With MACE-MPA-0 (machine-learned potential), we obtain for a neutral H interstitial in MgCd5S3Se3 in P3m1 (36-atom cell, from the pure elements) a formation energy of 0.94 eV.
Calculations on a neutral V vacancy (4-fold site) in VCoNiSi3 in R3m (36-atom cell, from the pure elements) with DFT-LDA (remark: doubtful: it includes the strain energy of another functional's geometry) yield a formation energy of 1.93 eV.
Calculations on a neutral Mg vacancy in chalcopyrite MgSiP$_2$ in I$\bar{4}$2d (32-atom cell, from the pure elements) with PET-OMat-S (machine-learned potential) yield a formation energy of 3.36 eV.
Calculations on a neutral Cu vacancy in Cu2TlTe2 in I4/mmm (25-atom cell, from the pure elements) with r²SCAN yield a formation energy of 0.55 eV.
With r²SCAN, we obtain for neutral interstitial Zr in ZrPtGe$_2$ in Pmn2$_1$ (32-atom cell, from the pure elements) (remark: doubtful: it includes the strain energy of another functional's geometry) a formation energy of 1.59 eV.
Calculations on a neutral Se vacancy (site 3 of 3) in ordered MoS$_{1.25}$Se$_{0.75}$ in P3m1 (36-atom cell, from the pure elements) with r²SCAN (remark: doubtful: it includes the strain energy of another functional's geometry) yield a formation energy of 2.41 eV.
Calculations on a neutral H interstitial in GaAlSb2 in C2/m (32-atom cell, from the pure elements) with GGA-PBE yield a formation energy of 0.71 eV.
With PET-OMat-S (machine-learned potential), we obtain for a neutral Ge vacancy in Pt$_3$PdGeSi$_3$ in Pm (32-atom cell, from the pure elements) a formation energy of 0.86 eV.